First-principles data

- β-Si$_3$N$_4$(0001) with 6.0 NH$_2$/nm² and 6.0 NH/nm², band of the antisymmetric N-H stretch of NH2 bonded to Hf (one mode per cell) at the reacting site before the step N-Hf(NH2)(NMe2)2* + NH3 → N-Hf(NH2)2(NMe2)* + HNMe2 (earlier: Hf(NMe2)4 binds at N-H and loses NMe2 as HNMe2, then NH3 replaces the grafted group's NMe2 with NH2, releasing HNMe2), supercell cross-section 1.5 nm²: r2SCAN+rVV10 (remark: such values missed their lab check in r2SCAN+rVV10) harmonic wavenumber 3556 cm-1, anharmonic wavenumber (Morse estimate) 3395 cm-1, harmonic wavenumber with D in place of H 2618 cm-1
- AlN(10$\bar{1}$0) slab with a single H adsorbed on every top-layer N and a single NH$_2$ on every top-layer Al, band of the antisymmetric N-H stretch of NH2 bonded to Al and Hf (one mode per cell) at the reacting site before the step N-H* + N-Hf(NH2)3* → (N)2Hf(NH2)2* + NH3 (earlier: HfCl4 binds at N-H and loses Cl as HCl, then NH3 replaces the grafted group's Cl with NH2, releasing HCl (three times)), supercell cross-section 0.9 nm²: r2SCAN+rVV10 harmonic wavenumber 3504 cm-1, anharmonic wavenumber (Morse estimate) 3345 cm-1, harmonic wavenumber with D in place of H 2575 cm-1
- H–Si(100)(2×1) with one Si–H bond per dimer atom, band of the skeletal bend at C bonded to two C and O (mixed with the rock of CH3 bonded to C; antisymmetric Ir-O stretch of O bonded to C and Ir; the 2nd highest in wavenumber of 4 such; 6 modes per cell) at the reacting site after the step Si-H* + Ir(acac)3 → Si-Ir(acac)2* + Hacac, supercell cross-section 1.2 nm²: r2SCAN+rVV10 (remark: the product may have lower forms) harmonic wavenumber (intensity-weighted mean) 677 cm-1, harmonic wavenumber with D in place of H 614 cm-1
- α-cristobalite SiO$_2$(101) surface with 4.9 single silanol groups per nm², band of the bend of OH bonded to Mg and Si (one mode per cell) at the reacting site after the step O-SiMe3* + MgCp2 → O-Mg(C5H5)* + Si(C5H5)Me3 (earlier: SiMe3(NMe2) binds at O-H and loses NMe2 as HNMe2), supercell cross-section 1.6 nm²: r2SCAN+rVV10 (remark: such values missed their lab check in r2SCAN+rVV10; the product may have lower forms) harmonic wavenumber 994 cm-1
- H–Ge(100)(2×1) with one Ge–H bond per dimer atom, band of the symmetric C-H stretch of CH3 bonded to N (the lower in wavenumber of 2 such; 2 modes per cell) at the reacting site after the step Ge-H* + Hf(NEtMe)4 → Ge-Hf(NEtMe)3* + HNEtMe, supercell cross-section 1.3 nm²: r2SCAN+rVV10 (remark: the product may have lower forms) harmonic wavenumber (as seen by a field normal to the surface) 2902 cm-1, harmonic wavenumber (as seen by a field parallel to the surface) 2907 cm-1
- aminated monoclinic HfO$_2$(001) with surface densities of 3.8 bridging NH$_2$/nm² and 3.8 bridging OH/nm², band of the bend of OH bonded to three Hf (the higher in wavenumber of 2 such; one mode per cell) at the reacting site after the step N-H* + HfCl4 → N-HfCl3* + HCl, supercell cross-section 1.1 nm²: rev-vdW-DF2 (remark: such values missed their lab check in r2SCAN+rVV10; the product may have lower forms) harmonic wavenumber 985 cm-1
- InGaZnO$_4$ (amorphous, surface OH: 6.9 nm⁻²), band of the symmetric Si-Cl stretch of Cl bonded to Si (mixed with the Si-Si stretch of Si bonded to three Cl and Si; the highest in wavenumber of 3 such; one mode per cell) at the reacting site before the step O-Si(SiCl3)Cl2* + H2O → O-Si(SiCl3)Cl(OH)* + HCl (earlier: Si2Cl6 binds at O-H and loses Cl as HCl; SiCl3 = trichlorosilyl), supercell cross-section 1.2 nm²: r2SCAN+rVV10 (remark: such values missed their lab check in r2SCAN+rVV10; one small patch, and a learned potential made the glass) harmonic wavenumber 609 cm-1, harmonic wavenumber with D in place of H 613 cm-1
- cubic BAs (F-43m), C on As's site next to interstitial H, charge -1, C3v symmetry, local vibrational mode: the 2nd highest of 7 found about its light atoms, a bend or wag of H across its bond to B, 2-fold degenerate: PBEsol at r2SCAN's lattice (remark: further local modes may be missing) harmonic wavenumber (64-site cell, one k-point) 894 cm-1
- uncovered (110) face of tungsten, band of the C-H stretch of CH bonded to two C and W (mixed with the C-H stretch of CH bonded to two C and two W; the 3rd highest in wavenumber of 3 such; one mode per cell) at the reacting site after the step aniline → NHPh* + H* (aniline dissociates at a bond to H), supercell cross-section 1.1 nm²: rev-vdW-DF2 (remark: such values missed their lab check in r2SCAN+rVV10; the product may have lower forms) harmonic wavenumber 2978 cm-1
- uncovered (111) face of nickel, band of the symmetric Mo-O stretch of O bonded to Mo and Ni (one mode per cell) at the reacting site after the step MoO2Cl2 → MoO2Cl* + Cl*, supercell cross-section 0.8 nm²: PBEsol (remark: such values missed their lab check in r2SCAN+rVV10; the product may have lower forms) harmonic wavenumber 826 cm-1
- Ru(0001), with a quarter layer of O in hcp hollows (2×2), band of the C-H stretch of CH3 bonded to N (the higher in wavenumber of 2 such; one mode per cell) at the reacting site after the step SiMe3(NMe2) → SiMe3* + NMe2*, 1.0 nm² cell: PBEsol (remark: such values missed their lab check in r2SCAN+rVV10; the product may have lower forms) harmonic wavenumber 2896 cm-1
- GaAs, O–Ga complex ($\mathrm{O_{As}}$–$\mathrm{Ga_{As}}$), charge -1, Cs symmetry, local vibrational mode: the highest of 2 found about its light atoms: HSE06 at r2SCAN's lattice harmonic wavenumber (64-site cell, one k-point) 390 cm-1
- hydroxylated α-Al2O3(0001), with 15.3 bridging OH per nm², band of the rock of CH2 bonded to C and Zn (one mode per cell) at the reacting site after the step O-SiMe3* + ZnEt2 → O-ZnEt* + SiMe3Et (earlier: SiMe3(NMe2) binds at O-H and loses NMe2 as HNMe2), 1.4 nm² cell: PBEsol (remark: such values missed their lab check in r2SCAN+rVV10; another conformer than in r2SCAN+rVV10; the product may have lower forms) harmonic wavenumber 615 cm-1
- uncovered (111) face of rhodium, band of the rock of CH3 bonded to O (2 modes per cell) at the reacting site before the step OMe* → O* + CH3* (earlier: OMe is adsorbed alone), supercell cross-section 1.0 nm²: rev-vdW-DF2 (remark: such values missed their lab check in r2SCAN+rVV10) harmonic wavenumber (intensity-weighted mean) 1115 cm-1
- 3C-SiC (F-43m), C on Si's site next to P on Si's site, 3C polytype, charge +1, Cs symmetry, local vibrational mode: the 5th highest of 6, mostly of atoms other than the defect's C and P, in a phonon gap: r2SCAN (remark: its lab check passed, but had no case like this) harmonic wavenumber 699 cm-1, harmonic wavenumber (¹³C in place of ¹²C at the defect's C) 697 cm-1, harmonic wavenumber (¹³C in place of ¹²C at a C 1.67 Å from the defect's C) 690 cm-1
- uncovered (111) face of iridium, band of the skeletal bend at CH bonded to two C and Ru (mixed with the bend of CH bonded to two C and Ir; skeletal bend at Ru bonded to five C and three Ir; the higher in wavenumber of 2 such; 2 modes per cell) at the reacting site after the step RuCp2 → Ru(C5H5)* + C5H5*, supercell cross-section 1.0 nm²: PBEsol (remark: such values missed their lab check in r2SCAN+rVV10; the product may have lower forms) harmonic wavenumber (intensity-weighted mean) 795 cm-1